Calculated properties

DFT-PBEsol predicts that HfTiGe (space group R3m, No. 160) has a density of 8.602 g/cm³, a mean distance to the nearest neighbour of 2.532 Å, a lattice constant a of 3.646 Å, a lattice constant c of 15.04 Å and a mean distance from the Ge site to its 6 nearest neighbours of 2.560 Å.
DFT-PBEsol gives Li2PtIn (space group F-43m, No. 216) a density of 8.627 g/cm³, a mean distance to the nearest neighbour of 2.725 Å, a lattice constant a of 6.294 Å and a mean distance from the In site to its 8 nearest neighbours of 2.725 Å.
In the lab, unstrained ZnS (β (cubic), F-43m) shows a density of 4.1 g/cm³ (theoretical density). DFT-PBEsol predicts that zinc-blende ZnS (+2.4% biaxial strain in the (001) plane) has a density of 4.154 g/cm³, a mean distance to the nearest neighbour of 2.332 Å, a shortest distance from Zn to its first shell of neighbours of 2.332 Å and a longest distance from Zn to its first shell of neighbours of 2.332 Å.
Experimentally, Os (P63/mmc) has a density of 22.5 g/cm³ (hcp, 293 K) and a = 2.735, c = 4.318 Å (hcp). DFT-PBEsol gives Os (space group P63/mmc, No. 194) a density of 22.71 g/cm³, a mean distance to the nearest neighbour of 2.669 Å, a lattice constant a of 2.731 Å, a lattice constant c of 4.307 Å and a mean distance from the Os site to its 12 nearest neighbours of 2.700 Å.
DFT-PBEsol predicts that WIr2Ti (space group P4/mmm, No. 123) has a density of 17.41 g/cm³, a mean distance to the nearest neighbour of 2.726 Å, a lattice constant a of 2.799 Å, a lattice constant c of 7.500 Å and a mean distance from the Ti site to its 12 nearest neighbours of 2.751 Å.
Measurements on unstrained Pt (Fm-3m) find a density of 21.43 g/cm³ (293 K). DFT-PBEsol gives Pt (space group Fm-3m) (+3% uniaxial strain along [110]) a density of 21.44 g/cm³, a mean distance to the nearest neighbour of 2.749 Å, a shortest distance from Pt to its first shell of neighbours of 2.749 Å, a longest distance from Pt to its first shell of neighbours of 2.853 Å and a mean transverse strain of -1.224 %.
As measured, Mo2N (cubic, Fm-3m) has a density of 9.46 g/cm³ (298 K). DFT-r2SCAN gives Mo2N (space group P42/mnm) a density of 9.221 g/cm³, a mean distance to the nearest neighbour of 2.016 Å, a lattice constant a of 5.041 Å, a lattice constant c of 2.918 Å and a mean distance from the Mo site to its 3 nearest neighbours of 2.090 Å.
In experiments on unstrained LiBaF3 (cubic, Pm-3m), the density is 5.237 g/cm³ (293 K, X-ray density). DFT-PBEsol predicts that LiBaF3 (space group Pm-3m) (+3% uniaxial strain along [001]) has a density of 5.321 g/cm³, a mean distance to the nearest neighbour of 2.141 Å, a shortest distance from F to its first shell of neighbours of 1.963 Å, a longest distance from F to its first shell of neighbours of 2.037 Å and a mean transverse strain of -0.717 %.